[LDA] Ru₇Co (space group Fm3̄m), +1.6% biaxial strain in the (001) plane, other dimensions held: average DOS within approximately ±0.2 eV of the Fermi level = 1.081 states/eV per atom, strain energy = 15.30 meV per atom, average in-plane stress (tensile positive) = 11.83 GPa
[SCAN] YSi₂ (space group Cmcm): average DOS within approximately ±0.2 eV of the Fermi level = 0.434 states/eV per atom